[r2SCAN+rVV10] monoclinic GaTe (C2/m), (20-1) surface: ionization potential (IP) = 5.17 eV; vs measured: GaTe (C2/m): ionisation energy = 4.95 eV